Calculations on the reaction Ru(tmm)(CO)3 → C7H5O3Ru* + H* (by C-H scission; Ru(tmm)(CO)3 = tricarbonyl(trimethylenemethane)ruthenium) at a full inhibitor layer of 1-hexene (bound by BuCHCH2 → C6H11* + ½ H2; 4.4 per nm²) on Ru(0001) (clean surface) (supercell area 1.57 nm², p_gas = 10 Pa) with transition-state theory on optB88-vdW//r2SCAN+rVV10 (remark: not checked against measurements; an unconfirmed saddle; the inhibitors move aside, over an unknown barrier; with estimated vibrations) yield a log10 of the rate constant of the reaction from the adsorbed state in s⁻¹ (250 °C) of -8.6.
With transition-state theory on rev-vdW-DF2//r2SCAN+rVV10, we obtain for the reaction Si-H* + MoCl5 → Si-MoCl4* + HCl on 4H-SiC(0001) slab with every top-layer silicon atom terminated by one hydrogen atom (supercell area 0.98 nm², p_gas = 10 Pa) (remark: this method missed its lab check on sticking probabilities; from a constrained structure, not a true saddle; on the hexagonally stacked one of this polytype's two terraces; with estimated vibrations) a log10 of the rate constant of the reaction from the adsorbed state in s⁻¹ (250 °C) of -7.6.
With transition-state theory on rev-vdW-DF2//r2SCAN+rVV10, we obtain for the reaction Al(iBu)3 → Al(iBu)2* + iBu* (Al(iBu)3 = triisobutylaluminium) at a full inhibitor layer of (dimethylamino)trimethylsilane (bound by SiMe3(NMe2) → SiC5H14N* + ½ H2; 2.0 per nm²) on W(110) (clean surface) (supercell area 1.48 nm², p_gas = 10 Pa) (remark: not checked against measurements; from a constrained structure, not a true saddle; the inhibitors move aside, over an unknown barrier; with estimated vibrations) a log10 of the rate constant of the reaction from the adsorbed state in s⁻¹ (250 °C) of -3.5.
Calculations on the reaction Ru(acac)3 → Ru(acac)2* + acac* (Ru(acac)3 = tris(acetylacetonato)ruthenium) on non-crystalline Al2O3 with 7.2 surface OH groups per square nanometer (supercell area 2.22 nm², p_gas = 10 Pa) with transition-state theory on rev-vdW-DF2//r2SCAN+rVV10 (remark: this method missed its lab check on sticking probabilities; a lower, reacted state exists; one patch of a glass that a learned potential made; the slab has a lower form; with estimated vibrations) yield a log10 of the rate constant of the reaction from the adsorbed state in s⁻¹ (250 °C) of -7.4.